First-principles data

cubic zinc peroxide, +3% equibiaxial strain in (001) | LDA+U (remark: without LO-TO splitting) | highest zone-center phonon: 896 cm-1
CrMn2Ni in P4/mmm, +1.5% uniaxial strain along [100], other dimensions held | PET-OMat-S (machine-learned potential) (remark: without LO-TO splitting) | highest zone-center phonon: 262 cm-1
BaIr2Cu in R3m, -3.6% equibiaxial strain in (0001) | PBEsol (remark: without LO-TO splitting) | highest zone-center phonon: 241 cm-1
V3In in Pm-3n | PBEsol (remark: without LO-TO splitting) | highest zone-center phonon: 251 cm-1